Calculated properties

Within ωB97M-V/SMD//B3LYP-D4, Si–O bond cleavage in Si(OH)$_{2}$F-OSiH$_{3}$ (a cluster model of SiO$_{2}$) by H$_{3}$PO$_{4}$ in aqueous solution (no further explicit solvent waters, etchant at 1 M, associative pathway) (remark: this method missed its lab check) is found to have a ΔG of the product complex vs. separated reactants (25 °C) of 33.0 kJ/mol.